| formula | space group | case | method | closest sodium–nitrogen distance, charge state 0 [Å] | Δr(Na) from the lattice site, q = 0 [Å] |
|---|---|---|---|---|---|
| monoclinic GaAl7N8 | Cm | Na substituting for Ga (NaGa), ordered phase of the alloy | HSE06 | 2.15 | 0.07 |